According to TASK, neutral F at an interstitial site in LaSc₂BiO₆ in Pmm2 (30-atom cell) has a total spin moment per cell of 1 μ_B and a maximum local spin moment of 0.174 μ_B. At the DFT-r2SCAN level, a S-on-N substitution (site 3 of 5) in In₃Ga₂N₅ in R3m (20% S) (remark: doubtful) shows a total spin moment per cell of 0.307 μ_B and a maximum local spin moment of 0.073 μ_B. According to DFT-PBEsol, Ca₄Al₅NiO₁₃ in P4̄2c (middle pair) has a total spin moment per cell of 6 μ_B and a maximum local spin moment of 1.829 μ_B. At the DFT-r2SCAN level, Sn substituting for Al (site 5 of 8) in Al2PAs in P3m1 (1 in 32) (remark: doubtful: the moment doesn't fit the electron count, so bands are partly filled on this k-mesh) shows a total spin moment per cell of 0.556 μ_B and a maximum local spin moment of 0.083 μ_B. According to DFT-r2SCAN, neutral He at an interstitial site in Cu₂InO₄ in I4₁/a (28-atom cell) (remark: doubtful: the smearing may have much effect on the result) has a total spin moment per cell of 3.986 μ_B. According to DFT-HSE06, a Te-on-Cl substitution (next to 1 Ag) in double perovskite Cs₂AgAuCl₆ in I4/mmm (1 in 24) has a total spin moment per cell of 1 μ_B and a maximum local spin moment of 0.622 μ_B. According to DFT-PBEsol, a vanadium-on-Sn substitution in SrAg₂SnS₃Se in P1 (1 in 4) has a total spin moment per cell of 1.074 μ_B and a maximum local spin moment of 1.008 μ_B. At the DFT-r2SCAN level, a Ta-on-Zn substitution in ZnTe in P6₄22 (1 in 12) (remark: doubtful: two programs disagree under PBEsol) shows a total spin moment per cell of 3 μ_B and a maximum local spin moment of 1.798 μ_B. At the DFT-r2SCAN level, an Au-on-Hg substitution (site 2 of 2) in CuHg₂AlS₄ in I4̄ (1 in 10) shows a total spin moment per cell of 0.998 μ_B and a maximum local spin moment of 0.161 μ_B. At the DFT-r2SCAN level, a Nb-on-Cu substitution in chalcopyrite CuAlTe₂ (1 in 8) shows a total spin moment per cell of 3.999 μ_B and a maximum local spin moment of 2.149 μ_B. According to AM05, a neutral In vacancy (site 1 of 3) in In₂GaP₃ in Pmm2 (24-atom cell) (remark: doubtful) has a total spin moment per cell of 0.000 μ_B and a maximum local spin moment of 0.000 μ_B. At the DFT-PBEsol level, In substituting for Ti in MgTiF6 in P-31c (1 in 6) shows a total spin moment per cell of 1 μ_B and a maximum local spin moment of 0.114 μ_B.